DFT results

B2H6 adsorbed on fluorinated β-Ga2O3(010) with 2.9 terminal and 8.7 bridging F per nm², associative (non-dissociative) adsorption at 0.73 nm⁻² | ωB97M-V//r2SCAN+rVV10 (remark: not checked against measurements; the surface is metastable, as it has a lower form) | adsorption energy (negative if bound): -0.61 eV
amorphous In-Ga-Zn oxide (In:Ga:Zn = 1:4:1), In atom (with a share of the trapped electrons; neighbours O at 2.03, 2.21, 2.52 and 2.55 Å; nearest metal Ga at 2.59 Å; 2.82 Å from the defect) at an O vacancy holding one H (charge -1; as H on metal; the missing O was bonded to 3 Ga; nearest metals Ga at 1.8 Å, Ga at 2.0 Å, Ga at 2.3 Å, In at 2.8 Å and Ga at 2.9 Å) | HSE06 on r2SCAN geometries (remark: such values missed their lab check, which had only other elements; a learned potential made the glass; metals trap two of the electrons, and in HSE06 such forms are almost never as stable as charge +1; includes a lasting rearrangement of the glass) | quadrupole coupling C_Q of ¹¹⁵In: -536 MHz | field-gradient asymmetry η: 0.78
amorphous InGaZnO4 of low density (4.75 g/cm³), O atom (bonded to 1 In and 2 Ga; 2.98 Å from the defect) at an O vacancy holding one H (charge -1; as H on metal; the missing O was bonded to 1 Ga and 2 Zn; nearest metals Ga at 1.8 Å, Zn at 2.3 Å, Zn at 2.7 Å, In at 3.1 Å and Ga at 3.8 Å) | r²SCAN (remark: such values missed their lab check; a learned potential made the glass; metals trap two of the electrons, and in HSE06 such forms are almost never as stable as charge +1) | quadrupole coupling C_Q of ¹⁷O: 4.23 MHz | field-gradient asymmetry η: 0.70
V_O defect in the interface region of a-HfO2 on a-InGa3Zn2O8, d = 5.0 Å from interface 2 into a-InGa3Zn2O8, first shell 2 Ga / 1 In, E_F = E_V (a-InGa3Zn2O8), μ ref. O2 molecule | HISS (remark: one site in one model; includes a wider rearrangement of the stack; not checked against measurements) | formation energy (charge +1): 1.64 eV